Calculated properties

formula & space group & case & functional & remark & result & expt. \\
\hline
amorphous Ga-Zn oxide (Ga:Zn = 1:2) & - & Zn atom (with a share of the trapped electrons; neighbours O at 1.96, 1.99 and 2.07 Å; nearest metal Ga at 2.55 Å; 1.65 Å from the defect) at an O vacancy (charge 0; the missing O was bonded to 1 Ga and 3 Zn; nearest metals Ga at 1.4 Å, Zn at 1.6 Å, Zn at 2.2 Å, Zn at 2.3 Å and Zn at 3.2 Å) & r2SCAN ΔSCF & not checked against measurements; a learned potential made the glass & Zn 2p BE shift vs. mean Zn BE of the defect-free film -0.46 eV & - \\
cleavage of Si3H8* into SiH3SiH2SiH2* and H* on the (100) face of Co/Si-terminated CoSi predosed with 2.6 acac per square nanometre & - & 1.56 nm² cell, acac: acetylacetonate & optB88-vdW//rev-vdW-DF2 & the same calculation in rev-vdW-DF2 missed its lab check on clean surfaces' barriers; an adsorbate has partly split; it may split as it lands & forward barrier Ea,fwd, referenced to the adsorbed reactant 0.57 eV & - \\
baddeleyite (ZrO2) & - & Nb–La defect pair (NbZr–LaZr), most stable configuration of each charge state & HSE06 hybrid DFT & the pair may not be bound; not checked against measurements & relaxation volume in charge state -2 with the Fermi level at the valence band maximum 14.5 Å3; relaxation volume of the defect with charge -2, electron chemical potential at the CBM 15.6 Å3 & - \\
hexagonal VN & P-6m2 & Ir in an interstitial position (Ir_i) & optB86b-vdW on r2SCAN geometries & not checked against measurements; it pushes an atom of N off its site & solution energy of Ir relative to bulk Ir 13.20 eV & - \\
Ir growth on Ir(100) by thermal ALD with successive exposures to Ir(hexafluoroacetylacetonate)(CO)2, O2 and H2 & - & doses: 10 Pa for 2 s then 100 Pa for 10 s then 100 Pa for 10 s, with 5 s purges, hfac: hexafluoroacetylacetonate & a mean-field microkinetic model on rev-vdW-DF2 (worse than guessing on published processes) & this model missed its lab check; the model has no sink for the precursor's carbon, so any that stays limits growth; the precursor may go on decomposing, so the real window may end far lower & minimum temperature of the ALD window, scanned from 50 to 400 °C 100 °C & - \\
a-InZnO (In:Zn = 2:1) & - & Zn atom (bonded to 4 O at 1.91 to 2.03 Å), no defects, quench #8 & HSE06 on r2SCAN geometries & such values missed their lab check; a learned potential made the glass & ⁶⁷Zn quadrupole coupling C_Q (eQV_zz/h) 21.8 MHz & - \\
(Ca, Zr) co-doped layered hexagonal AlN with 8.33% Ca and 8.33% Zr on the cation sites, layers held flat & - & Al40Ca4Zr4N48 SQS supercell, one configuration, coherent with wurtzite (0001) at +1% biaxial strain & r2SCAN+rVV10 & - & average volume per cation 20.45 Å3; lattice constant ratio (c/a) 1.391; σin-plane, mean (+ tensile, − compressive) -20.8 GPa & - \\
intermediate of the gas-phase reaction RuCp2 + Si(OH)(OSiH3)3 → RuCp(OH) + Si(OSiH3)3(cyclo[CHCHCHCHCH]) & - & singlet, with both the old and the new bonds; second reactant: a molecular model of a lone silanol; surface modeled: silica & ωB97X-D3(BJ) & - & Ru-C bond length (bond that breaks during the reaction) 2.16 Å; Mayer bond order of the Ru–C bond broken in the reaction 2.24; Si-O bond length (bond that breaks during the reaction) 1.92 Å; Mayer bond order of the Si–O bond broken in the reaction 0.68; Ru-O bond distance (bond that forms during the reaction) 2.09 Å; Mayer bond index of the Ru-O bond that the reaction creates 0.43 & - \\
SiH2CH3 adsorbed on Si-terminated tetragonal MoSi2(112) precovered with 4.0 N(CH3)2 per nm² & - & 1.24 nm² cell & rev-vdW-DF2 & - & shortest bond between an Si atom of the adsorbate and an Si atom of the surface 2.38 Å; internal C-H bond length of the adsorbate 1.10 Å; internal C-Si bond length of the adsorbate 1.89 Å; internal Si-H bond length of the adsorbate 1.50 Å & - \\
cubic HfC & Fm-3m & Mg diffusing by the vacancy mechanism, Hf-site substitutional–vacancy pair, vacancy also on the Hf site & r2SCAN meta-GGA & - & Bader atomic charge of magnesium in the transition-state configuration 1.69 e; Mg magnetic moment at the saddle point 0 μ_B; relaxation volume ΔV_rel at the transition state 4.7 Å3; minimum Mg-C distance at the transition state 2.19 Å & - \\
the gas-phase dissociative electron attachment e⁻ + PdCpH → PdH⁻ + Cp & - & - & CCSD(T)//ωB97X-D3(BJ) & not checked against measurements & 0 K thermochemical limit for the reaction 0.91 eV & - \\
reaction H2O* → OH* + H* on Mo(110) with 1.1 toluene per nm² preadsorbed & - & supercell area of 1.75 nm² & harmonic transition-state theory on optB88-vdW//rev-vdW-DF2 & the same calculation in rev-vdW-DF2 missed its lab check on clean surfaces' barriers; any barrier to entering the layer is left out & log10 of the reactive sticking probability at 300 °C, assuming no blocking by the layer -0.2 & - \\
clean monoclinic HfO2(001) slab & - & C atom (bonded to 3 H and Ga, and to Hf of the surface) of intact adsorbed GaMe3, at a coverage of 0.95/nm² & r2SCAN ΔSCF on r2SCAN+rVV10 geometries & not checked against measurements; the surface is metastable, as it has a lower form & C 1s core-level shift (CLS) referenced to C with 3 H and one Ga as bonded neighbors in the free TMGa molecule -0.61 eV; initial-state C 1s core-level binding-energy shift (reference: C bonded to 3 H and Ga in gaseous GaMe3) 0.93 eV; final-state relaxation contribution to the C 1s BE shift with respect to the C atom bonded to 3 H and Ga in the gas-phase TMG molecule -1.54 eV & - \\
Ta diffusion along the Σ5 (310)[001] symmetric tilt grain boundary in fcc Rh & - & - & DFT (PBEsol) & the same calculation in r2SCAN missed its lab check & ΔE_seg (reference: most stable solute site in bulk Rh, negative = segregation favored) -0.22 eV & - \\
the reaction SiFI3* → SiI3* + F* on Si-terminated Mo5Si3(110) & - & - & r2SCAN+rVV10//rev-vdW-DF2 & not checked against measurements & surface reaction energy ΔE, each adsorbate in its own cell -1.00 eV & - \\
amorphous multicomponent oxide with In, Ga and Zn cations in a mole ratio of 1:2:1 & - & O atom (bonded to 2 Ga and 1 Zn; 3.17 Å from the defect) at an O vacancy with one H 3.5 Å away (charge -1; as H on metal; the missing O was bonded to 1 In and 2 Ga; the metals nearest to the vacant site are In at 1.5 Å, Ga at 1.7 Å, In at 2.6 Å, Ga at 2.9 Å and Ga at 3.2 Å) & HSE06 on r2SCAN geometries & such values missed their lab check; a learned potential made the glass; metals trap two of the electrons, and in HSE06 such forms are almost never as stable as charge +1 & oxygen-17 quadrupolar coupling C_Q 3.95 MHz & - \\
cubic W(311) surface & Im-3m & non-reconstructed, misoriented from the (211) plane & r2SCAN+rVV10 on rescaled PBEsol geometries & not checked against measurements & work function Φ 4.2 eV & work function 4.5 eV (bcc, single crystal, (311) face, probe-hole field emission microscopy) \\
a-InGaO (In:Ga = 1:2) & - & Ga atom (bonded to 5 O; 2.54 Å from the defect) at an O vacancy (charge +2; the missing O was bonded to 2 In and 1 Ga; nearest metals Ga at 2.2 Å, In at 2.5 Å, Ga at 2.5 Å, In at 2.9 Å and In at 3.5 Å) & r2SCAN meta-GGA & not checked against measurements; a learned potential made the glass; without the cell's charged background, about 0.2 eV higher per unit of positive charge; with the core hole its sign may differ & initial-state gallium 1s core-electron binding energy minus its mean value in the film without defects -0.30 eV; initial-state Ga 1s core-level shift (CLS) from the same atom's binding energy in the pristine structure -0.09 eV & - \\
amorphous multicomponent oxide with In, Ga and Zn cations in a mole ratio of 4:1:1 & - & Zn atom (bonded to 4 O at 1.85 to 2.03 Å), no defects, quench #7 & HSE06 on r2SCAN geometries & such values missed their lab check; a learned potential made the glass & ⁶⁷Zn quadrupole coupling C_Q (eQV_zz/h) -28.3 MHz & - \\
beta-Ga2O3 & C2/m & Hf on Ga's site next to a vacancy of Ga, on the Ga site with 4 O neighbours at a mean 1.84 Å and the Ga site with 4 O neighbours at a mean 1.84 Å, net spin 2 μB at charge 0 and 1 μB at charge -1 & HISS & it has rearranged away from the named sites; one charge is never the lowest (negative U) & ΔQ in the one-dimensional configuration coordinate diagram (0/-1) 2.83 amu^½ Å; peak atomic displacement for the 0/-1 charge-state pair 0.22 Å & - \\
fourth transition state (TS4) of H3PO4 attack on the Si-N bond of the silicon nitride model cluster Si(NH2)2(OH)-NHSiH3 in water & - & 6 further explicit waters, etchant at 1 mol/L, associative path; at this point: H transfer & B3LYP-D4/C-PCM & - & Si–N distance to the leaving group 1.811 Å; imaginary-mode frequency νi (magnitude) 774 cm⁻¹ & - \\
interstitial H near the interface of nitrided SiO2 on Si(110) & - & interface 1, 9.4 Å deep in Si, 2 bonded Si neighbours when charged +1, 1 when charged -1 & HISS & one site in one model; shallow levels aren't counted; its depth differs with its charge & charge state of lowest formation energy with EF at the silicon valence band edge 1 e; most stable charge state for a Fermi level at the Si conduction-band edge -1 e & - \\
aqueous species CuF4(H2O)2⁻ & - & triplet state, octahedral geometry & B3LYP-D4/C-PCM with no outer waters & - & largest harmonic wavenumber 3798 cm⁻¹ & - \\
diffusion of the Ti vacancy along the Σ5 (210)[001] symmetric tilt grain boundary in rock-salt TiN & - & - & r2SCAN meta-GGA & not checked against measurements & segregation energy referenced to the identical defect in bulk TiN (negative values favor segregation) -0.28 eV & - \\